First-principles data

Q: What does RPBE//r²SCAN+rVV10 give for the reaction HCl(g) → Cl(surface) + 1/2 H2(g) on Cl adsorbed on clean Rh(111), coverage 5.4 nm⁻² (0.75 nm² cell) (remark: r2SCAN+rVV10 missed its lab check; r2SCAN+rVV10's magnetism here may be an artefact)?
A: The mean energy of reaction for building up this coverage from zero is -0.65 eV.

Q: What does PBEsol ΔSCF on r²SCAN+rVV10 geometries give for a Cl atom (bonded to 3 Cu of the surface; one of 2 alike) of the adsorbed product of the step SiH2Cl* → SiH2* + Cl* (earlier: SiH2Cl2 dissociates at its bond to Cl) on clean Cu(111) (coverage 1.14 per nm²) (remark: its lab check passed, but had no case like this; the product may have lower forms)?
A: The binding energy of the Cl 2p3/2 photoemission line (zero at the Fermi level, calibrated using one measured line) is 198.32 eV.

Task: estimate the DFT (PBEsol) result for a single Cu adatom on two layers of pseudomorphic Al on Ru(0001) (remark: not checked against measurements; the adatom is metastable, as it's lower once it enters or rearranges the surface; the added element's arrangement is assumed).
Answer: activation energy for adatom hopping along the easiest direction 0.004 eV and activation energy for adatom exchange with a surface atom 0.003 eV

Task: estimate the r²SCAN+rVV10 result for a Pbcn SnO2 (110) slab model (α-PbO2 prototype, 4 cation layers, no substrate) (indexed on a 4.7 × 5.7 × 5.2 Å cell, with 2 HF taken up on each face per 39 Å² cell) (remark: not checked against measurements).
Answer: ECN of cation layer 1 from each surface, averaged over the two sides 5.9 and ECN of cation layer 2 from each surface, averaged over the two sides 6.0

Q: What does DFT (r2SCAN) give for an O atom (bonded to 1 Ga and 2 Zn; 3.36 Å from the defect) at interstitial H (charge -1; as H on metal; nearest metals Zn at 1.7 Å, Ga at 1.7 Å, Zn at 2.7 Å, Zn at 3.0 Å and Zn at 3.1 Å) in amorphous gallium zinc oxide with an atomic Ga:Zn ratio of 1:2 (remark: such values missed their lab check; a learned potential made the glass; usually not the lowest form at this charge)?
A: The nuclear quadrupole coupling constant C_Q of ¹⁷O is 5.36 MHz and the quadrupolar asymmetry is 0.27.

Q: What does r²SCAN+rVV10 on rev-vdW-DF2 geometries give for an ordered monolayer of the thiol C4H10S (R-SH → RS* + ½ H2, R = butyl) on clean Nb(110) (4.34 molecules per nm², 1 per cell) (remark: not checked against measurements)?
A: The reaction energy per molecule relative to the uncoated surface and gas-phase molecules (negative = favorable) is -3.25 eV and the WF of the uncoated surface is 4.67 eV.

Task: estimate the PBEsol on r²SCAN geometries result for the recoil ejection of MoH from the surface of H/Mo(110) at a coverage of 7.2 atoms/nm² (kick along the outward normal to the group MoH as a whole with ligands that it shared with its neighbours, which has 10 Mo-Mo, 1 Mo-H and 2 H-Mo bonds to the surface and whose Mo lies 1.11 Å below the highest atom, 0.84 nm² cell at 0 K) (remark: the same calculation in r2SCAN missed its lab check on differences between elements' cohesive energies).
Answer: frozen-fragment dissociation energy for loss of neutral MoH 10.29 eV

Task: estimate the HSE06 on r²SCAN+rVV10 geometries result for rock-salt Zn0.67Mg0.33O with 4.17% Sc substitution and 2.08% compensating cation vacancies (both per cation site) (stress-free, one quasi-random Zn29Mg16Sc2O48 cell) (remark: the same calculation in r2SCAN+rVV10 missed its lab check).
Answer: energy referenced to the wurtzite polymorph 67.1 meV per formula unit

Q: What does optB86b-vdW on r²SCAN geometries give for Ca incorporated on the Mo sublattice in trimolybdenum silicide (space group Pm-3n, cubic) (rich limits set by the pure elements or spontaneous vacancies, ignoring other compounds) (remark: not checked against measurements)?
A: The heat of solution of bulk calcium at the Mo-rich limit is 2.51 eV and the heat of solution of bulk calcium at the Si-rich limit is 2.10 eV.

Q: What does hybrid DFT (HSE06) give for a complex of Sn incorporated on the Ga sublattice and As on the Ga site in gallium arsenide (charge 0, spin 1/2, about Cs symmetry, nucleus: Ga with 4 As at 2.45 to 2.46 Å, 8.1 Å from the atom with the most spin, mean of 2 alike) (remark: the isotropic part lacks core polarization)?
A: The principal value of A(⁶⁹Ga) closest to zero is 41.9 MHz, the ⁶⁹Ga A-tensor eigenvalue of intermediate magnitude is 42.0 MHz and the gallium-69 hyperfine parameter along the principal axis of strongest coupling is 44.5 MHz.

Q: What does ωB97X-D3(BJ) give for the transition state for the gas-phase protolysis reaction HfCl4 + PH3 → Hf(PH2)Cl3 + HCl (singlet path)?
A: The distance between the Hf and Cl atoms of the bond being broken is 2.72 Å, the Hf–Cl Mayer BO (bond being broken) is 0.43, the distance between the H and P atoms of the bond being broken is 1.84 Å, the H–P Mayer BO (bond being broken) is 0.34, the forming Hf–P bond length is 2.64 Å and the Mayer's bond order for the nascent hafnium-phosphorus bond is 0.82.

Q: What does r²SCAN+rVV10 give for the reaction Si-O + NH3 → Si-NH2 + H-O of one molecule with one Si-O bond in glassy Hf2Si2O5N2 (at one 1.61 Å bond picked for a low product, with the attacked Si bonded to 3 O and 1 N, and the leaving O to 1 Si and 1 Hf at an angle of 97° to the bond) (remark: barely checked against measurements; a learned potential made the glass; other bonds change too; probably about 0.2 eV too low, to judge by coupled cluster on molecules; the search is unsure in glasses with a metal; the highest of 2 saddles; includes the molecule's move from another atom, where it may react more easily)?
A: The activation barrier ΔE‡ referenced to the molecule's most stable precursor state at the bond is 1.39 eV.